| formula | space group | case | theory | remark | result |
|---|---|---|---|---|---|
| oxygen vacancy near the a-ZrO₂/a-SiO₂ interface | - | 3.0 Å into the amorphous ZrO2 from interface 2, at a site bonded to 4 Zr | r²SCAN | one site in one model; a metastable level in HSE06; the glass itself may hold the carrier; the same calculation in HSE06 missed its lab check | +1/0 trap level above the valence band edge of amorphous ZrO₂ 3.60 eV |
| monoclinic HfO2 | P21/c | S on O's site next to a vacancy of O, on the O site with 3 Hf neighbours at a mean 2.08 Å and the O site with 3 Hf neighbours at a mean 2.08 Å, net spin 1 μB at charge -1 and 0 μB at charge -2 | HISS | it has rearranged away from the named sites; one charge is never the lowest (negative U); the host also self-traps holes; such values missed their lab check | emission FWHM at 0 K for hole capture in charge state -2 0.44 eV |